{"compound": "AuBSe2", "space_group": "I-42d", "method": "WC", "effective mass of electrons [m_0]": 0.10}
{"compound": "KIBr2", "space_group": "P63/mmc", "method": "rev-vdW-DF2", "effective mass of electrons [m_0]": 0.59}
{"compound": "ScSb2InO6", "space_group": "R3", "method": "r²SCAN", "remark": "doubtful", "effective mass of electrons [m_0]": 0.65}
{"compound": "NaAgPtH6", "space_group": "P312", "method": "r²SCAN", "effective mass of electrons [m_0]": 0.59}
{"compound": "BiCl4Sc3Se4", "space_group": "Cm", "method": "r²SCAN+D3(BJ)", "effective mass of electrons [m_0]": 0.97}
{"compound": "sodium zinc oxide Na2ZnO2", "space_group": "I4/mmm", "method": "mBJ", "effective mass of electrons [m_0]": 0.84}
{"compound": "molybdenum tungsten telluride MoWTe4", "space_group": "P-6m2", "system": "1 + 1 superlattice", "method": "r²SCAN+rVV10", "effective mass of electrons [m_0]": 0.48}
{"compound": "gallium aluminum antimonide Ga5AlSb6", "space_group": "R3", "method": "r²SCAN", "effective mass of electrons [m_0]": 0.05}
{"compound": "calcium zinc tungsten oxide CaZnW2O8", "space_group": "I-4", "method": "HISS", "effective mass of electrons [m_0]": 0.97}
{"compound": "O8Si2TaY", "space_group": "I-4", "method": "r²SCAN+rVV10", "remark": "doubtful", "effective mass of electrons [m_0]": 5.45}
{"compound": "potassium magnesium thallium fluoride KMgTlF4", "space_group": "I4mm", "method": "rSCAN", "effective mass of electrons [m_0]": 0.60}
{"compound": "NbIrSn", "space_group": "F-43m", "method": "v2-sregTM", "effective mass of electrons [m_0]": 0.25}
{"compound": "lead cadmium selenide PbCd4Se5", "space_group": "I-4", "method": "HLE17", "effective mass of electrons [m_0]": 0.77}
{"compound": "CIn2N2O2", "space_group": "P63/mmc", "method": "GGA-PBEsol", "effective mass of electrons [m_0]": 0.41}
{"compound": "Al4Si4AsP3", "space_group": "Cm", "method": "r²SCAN", "remark": "doubtful", "effective mass of electrons [m_0]": 0.34}
{"compound": "BrCl3Zn2", "space_group": "Fmm2", "method": "HSE06+D3(BJ)", "effective mass of electrons [m_0]": 0.35}
{"compound": "rubidium potassium zinc arsenide RbKZn2As2", "space_group": "P-3m1", "method": "r²SCAN", "effective mass of electrons [m_0]": 0.08}
{"compound": "Li9NTe3", "space_group": "Pm-3m", "method": "r²SCAN", "effective mass of electrons [m_0]": 0.32}
{"compound": "sodium tantalum nitride NaTaN2", "space_group": "R-3m", "method": "GGA-PBEsol", "effective mass of electrons [m_0]": 0.60}
{"compound": "lutetium scandium tungsten oxide Lu5ScWO12", "space_group": "P1", "method": "GGA-PBEsol", "remark": "doubtful", "effective mass of electrons [m_0]": 2.65}
{"compound": "lutetium gold oxide LuAuO2", "space_group": "P63/mmc", "method": "r²SCAN", "effective mass of electrons [m_0]": 0.61}
{"compound": "lithium thallium bismuth oxide Li2TlBiO4", "space_group": "I-42m", "method": "GAM", "remark": "doubtful: it relaxed to a cell whose proportions differ from the given one's by over 8%", "effective mass of electrons [m_0]": 1.73}
{"compound": "AsBiSe3", "space_group": "R3m", "method": "TASK", "effective mass of electrons [m_0]": 0.27}
{"compound": "barium titanium platinum oxide Ba2TiPtO6", "space_group": "Fm-3m", "method": "LDA", "remark": "doubtful", "effective mass of electrons [m_0]": 0.38}